First-principles data

| crystal | space group | system | observed | method | theoretical bandgap energy [eV] |
|---|---|---|---|---|---|
| Cd3HgTe4 | R3m | - | Cd0.75Hg0.25Te (alloy, F-43m): optical gap 1.15 eV (film, electrodeposited as x = 0.72, annealed at 300 C with Hg loss, optical absorption) | HSE12 | 1.19 |
| monoclinic H4 Sn1 | #15 | under 1 GPa pressure | - | LDA | 4.16 |
| orthorhombic F4 Zr1 | #70 | lattice fixed to that of PtF$_{4}$ | - | TASK | 6.95 |
| trigonal B3 Bi1 P2 | #156 | - | - | PBEsol | 0.00 |
| Y3N2 | P-3m1 | - | - | HSEsol+SOC | 0.00 |
| monoclinic H1 Na1 S1 | #11 | - | - | HISS+SOC | 4.98 |
| Sb2SO6 | C2/c | -2.25% biaxial strain in the (010) plane, other dimensions held | - | HSE06 | 4.26 |
| monoclinic Ge5 Si1 W3 | #5 | sheared by +3.6% between the [001] and [010] axes | - | r2SCAN+D3(BJ) | 0.00 |
| rhombohedral Mg1 S3 Te2 Zn4 | #160 | - | - | HSE06 | 1.27 |
| Na2CN2 | C2/m | - | - | HISS+SOC | 5.18 |
| trigonal C1 N1 Ti2 | #164 | - | - | LDA | 0.00 |
| PtAu4 | I4/m | -1.5% biaxial strain in the (100) plane | - | HSE06 | 0.00 |